DFT-PBEsol run on (0001)-oriented β-Si3N4 with 6.0 NH2 and 6.0 NH surface species per nm², band of the symmetric C-H stretch of CH3 bonded to N (one mode per cell) at the reacting site after the step N-H* + SiMe2(NMe2)2 → N-SiMe(NMe2)2* + CH4, 1.5 nm² supercell (remark: such values missed their lab check in r2SCAN+rVV10; the product may have lower forms) finished: harmonic vibrational wavenumber ν̃ = 2861 cm^-1
r2SCAN+rVV10 run on H-terminated Si0.5Ge0.5(100)-(2×1) (one H per dimer atom), band of the bend of SiH bonded to two Ge and Si (2 modes per cell) at the reacting site after the step Si-H* + Hf(NMe2)4 → Si-Hf(NMe2)3* + HNMe2, 1.2 nm² supercell (remark: one random arrangement of the alloy; the product may have lower forms) finished: mean harmonic wavenumber weighted by IR intensity = 627 cm^-1, ν̃_harm with H replaced by ²H = 465 cm^-1
r2SCAN+rVV10 run on a-SiO2 (4.1 OH/nm²), gain peak (mostly the O-H stretch of weakly hydrogen-bonded OH bonded to Si) in the infrared difference spectrum (after less before, reacting groups only, field normal to the surface, 20 cm-1 line width) of the step O-H* + SiCl4 → O-SiCl3* + HCl, 1.5 nm² supercell (remark: such values missed their lab check in r2SCAN+rVV10; one small patch, and a learned potential made the glass; the product may have lower forms) finished: harmonic vibrational wavenumber ν̃ = 3711 cm^-1
r2SCAN+rVV10 run on Si(001)-(2×1) slab with the remaining surface sites passivated by hydrogen, band of the rock of GeH3 bonded to Ge (4 modes per cell) at the reacting site after the step Ge2H6(g) → GeH3* + GeH3* (at neighbouring atoms of two dimers in one row (bare Ge and bare Ge)), 2.4 nm² supercell (remark: the product may have lower forms) finished: mean harmonic wavenumber weighted by IR intensity = 458 cm^-1, ν̃_harm with H replaced by ²H = 336 cm^-1